Simulation summary

| Formula | Space group | Case | Method | Remark | Result |
|---|---|---|---|---|---|
| tetragonal HfO₂ (P42/nmc) doped with carbon on 3.12% of the anion sites, charge-balanced by oxygen vacancies on 3.12% of the O sites | - | unstrained Hf₃₂C₂O₆₀ supercell | r2SCAN+rVV10 | not checked against measurements; the tetragonal cell is distorted, and is tetragonal only on average | arithmetic mean of the Voigt and Reuss bulk moduli 224 GPa; shear modulus (Voigt–Reuss–Hill average) 76 GPa |
| shorted metal-ferroelectric-metal structure of Pca2_1 ZrO₂(001) with B-terminated TiB₂(0001) as top and bottom electrodes | - | abrupt single-domain model, 8 cation planes across the film, AlB₂-type TiB₂ lattice-matched to the film by strain, polarization (cubic fluorite reference) pointing toward higher plane numbers | r2SCAN+rVV10 | not checked against measurements | out-of-plane polar cation–anion displacement δ_z in cation plane 2 0.32 angstrom; out-of-plane polar cation–anion displacement δ_z in cation plane 3 0.33 angstrom; out-of-plane polar cation–anion displacement δ_z in cation plane 4 0.33 angstrom; out-of-plane polar cation–anion displacement δ_z in cation plane 5 0.34 angstrom; out-of-plane polar cation–anion displacement δ_z in cation plane 6 0.34 angstrom; out-of-plane polar cation–anion displacement δ_z in cation plane 7 0.34 angstrom |
| a-InGaZnO (In:Ga:Zn = 3:1:2) | - | O atom (bonded to 3 In and 1 Ga; 3.10 Å from the defect) at an O vacancy with one H 2.8 Å away (charge -1; as H on metal; the missing O was bonded to 1 In, 1 Ga and 2 Zn; the metals nearest to the vacant site are Ga at 1.5 Å, In at 1.8 Å, Zn at 2.7 Å, Zn at 2.9 Å and Zn at 3.0 Å) | r2SCAN | such values missed their lab check; a learned potential made the glass; it may ionize in a larger cell; metals trap two of the electrons, and in HSE06 such forms are almost never as stable as charge +1 | electric quadrupole coupling constant C_Q of the O-17 nucleus -3.08 MHz; electric field gradient asymmetry parameter 0.07 |
| a single Co adatom on bare bixbyite In2O3(111) | - | including any reaction with the surface | rev-vdW-DF2 | the same calculation in r2SCAN+rVV10 missed its lab check; it reacts with the surface, and a lower structure may well be missing | adatom adsorption energy vs. free atom, sign chosen so that positive means bound 3.65 eV |
| diamond(100)-(2×1), with one H on each dimer atom, after replacing 1.0 H per nm² by F | - | reaction H(surface) + HF(g) → F(surface) + H2(g), periodic surface cell, 1.01 nm² in area | RPBE//r2SCAN+rVV10 | r2SCAN+rVV10 missed its lab check on metals | avg. reaction energy, zero to current coverage 0.82 eV |
| CH₃OH(ad) → CH₂OH(ad) + H(ad) on EtCp/Mo(110) (EtCp precoverage 2.3 × 10¹⁴ cm⁻²) | - | slab area 1.75 × 10⁻¹⁴ cm² per cell | optB88-vdW//rev-vdW-DF2 | the same calculation in rev-vdW-DF2 missed its lab check on clean surfaces' barriers; any barrier to entering the layer is left out | transition-state energy referenced to the vapour-phase reactant 0.26 eV |
| asymmetric Σ17 61.9° (1 -5 5)/(-7 -1 1) GB in fluorite-type CoSi₂ with interstitial O | - | 77 sites prescreened with a machine-learned potential, this one at rank 26 from the most stable, 0.99 solute atoms per square nanometre | PBEsol | not checked against measurements; may depend on the cell's size | segregation energy relative to the most stable site in bulk CoSi₂ (negative if bound) -0.13 eV |
| bare (111)-oriented platinum surface | - | C atom (bonded to 3 H and C) of intact adsorbed EtSH, coverage = 0.94/nm2 | r2SCAN ΔSCF on r2SCAN+rVV10 geometries | its lab check passed, but had no case like this | BE(C 1s) relative to the Fermi edge with single-line experimental calibration 284.37 eV |
| SiO₂/Si₀.₇₅Ge₀.₂₅(001) system with the in-plane lattice parameter fixed to that of Si | - | Si atom (bonded to 3 Si at 2.33 to 2.34 Å and 1 Ge at 2.39 Å; 2.9 Å from the defect's centre; 7.8 Å into the Si0.75Ge0.25 from the interface) at interstitial H (charge +1; 8.1 Å into the Si0.75Ge0.25 from the interface) in a stack | HSE06 ΔSCF | atoms' shifts narrowly missed their lab check; one small model of the interface; the alloy is an ordered stand-in; the frozen core made Si's shifts 12% too large in test molecules | ΔBE (Si 2p, same atom, with defect minus without) 0.35 eV |
| Si(100)-(2×1), with one H on each dimer atom | - | band of the bend of BH bonded to B and Si (mixed with the torsion of BH2 bonded to B; wag of BH2 bonded to B; the lower in wavenumber of 2 such; one mode per cell) at the reacting site after the step Si-H* + B2H6 → Si-B2H5* + H2, 1.2 nm² cell | r2SCAN+rVV10 | the product may have lower forms | contribution of the assigned motion to the band 44 % |
| wurtzite AlN | P63mc | K on Al's site, charge -1, spin 1/2, about Cs symmetry, nucleus: N with 4 Al at 1.86 to 1.90 Å, 2.73 Å from the atom with the most spin, mean of 2 alike | HSE06 | - | p contribution to the site's PAW-sphere spin magnetisation 0.034 electrons |
| 4H-SiC | - | silicon antisite on the carbon site next to carbon-site fluorine (Si_C–F_C), minimum-energy configuration at every charge state | DD-r2SCAN | not checked against measurements | lowest eigenvalue of the elastic dipole tensor in charge state 0 (positive for lattice expansion) 8.6 eV; intermediate principal elastic dipole component, charge 0 (sign convention: positive = expansive) 32.0 eV; maximum eigenvalue of the elastic dipole tensor P_ij for q = 0 (positive = expansive) 49.3 eV |